{"formula": "(100) BaCuAlSi2 surface", "sg": "I-4m2", "case": "thickness t = 6.5 Å", "xc": "HSE06", "remark": "doubtful: it includes the strain energy of another functional's geometry", "surface energy [J/m²]": 0.87}
{"formula": "Au2SnSb2", "sg": "R-3m", "case": "(0001) surface, 8.0 Å film", "xc": "PET-OMat-S (machine-learned potential)", "surface energy [J/m²]": 0.42}
{"formula": "(0001) β-uranium sesquinitride surface", "case": "thickness t = 5.7 Å", "xc": "r²SCAN", "surface energy [J/m²]": 1.26}
{"formula": "(110) Ag2GeS2Se surface", "sg": "Cmc21", "case": "thickness t = 12.0 Å", "xc": "LDA", "remark": "doubtful: it includes the strain energy of another functional's geometry", "surface energy [J/m²]": 0.38}
{"formula": "(10-10) cesium manganese bromide surface", "sg": "P63/mmc", "case": "thickness t = 19.6 Å", "xc": "PBEsol", "remark": "not the ground state", "surface energy [J/m²]": 0.09}
{"formula": "(001) Y4Ge2N surface", "sg": "I4/mmm", "case": "thickness t = 7.5 Å", "xc": "optB88-vdW", "remark": "doubtful: it includes the strain energy of another functional's geometry", "surface energy [J/m²]": 1.00}
{"formula": "(100) InAl8 surface", "sg": "I4/mmm", "case": "thickness t = 8.8 Å", "xc": "PBEsol", "surface energy [J/m²]": 1.00}
{"formula": "(110) Ba2Sn3O8 surface", "sg": "C2/m", "case": "thickness t = 5.7 Å", "xc": "rigid-ion Morse (force field)", "surface energy [J/m²]": 1.09}
{"formula": "(001) SrCu2In5 surface", "sg": "C2/m", "case": "thickness t = 8.1 Å", "xc": "BEEF-vdW", "remark": "doubtful: it includes the strain energy of another functional's geometry", "surface energy [J/m²]": 0.56}
{"formula": "(001) PbF3 surface", "sg": "Fm-3m", "case": "thickness t = 18.0 Å", "xc": "r²SCAN+rVV10+SOC", "surface energy [J/m²]": 0.19}
{"formula": "(0001) Cr3Fe surface", "sg": "R-3m", "case": "thickness t = 4.0 Å", "xc": "r²SCAN", "remark": "doubtful", "surface energy [J/m²]": 2.31}
{"formula": "(11-20) MgYAlGe2 surface", "sg": "P3m1", "case": "thickness t = 4.2 Å", "xc": "r²SCAN", "surface energy [J/m²]": 0.99}
{"formula": "(11-20) Y3Sc2 surface", "sg": "R-3m", "case": "thickness t = 3.4 Å", "xc": "r²SCAN", "surface energy [J/m²]": 1.25}
{"formula": "(0001) Pt3Te8 surface", "sg": "R-3", "case": "thickness t = 10.8 Å", "xc": "HISS", "remark": "doubtful: it includes the strain energy of another functional's geometry", "surface energy [J/m²]": 0.35}
{"formula": "(110) Ti2Ru5Al3 surface", "sg": "P2/m", "case": "thickness t = 8.3 Å", "xc": "PET-OMat-S (machine-learned potential)", "surface energy [J/m²]": 2.56}
{"formula": "(10-10) La3AuGa3Ge2 surface", "sg": "P-62m", "case": "thickness t = 18.9 Å", "xc": "HSE06", "remark": "doubtful: it includes the strain energy of another functional's geometry", "surface energy [J/m²]": 0.81}